First-principles data

crystal; space group; case; method; ionization potential [eV]
(11-20)-oriented CdSnSb2 surface; No. 160; t_film = 4.6 Å; PBE; 4.9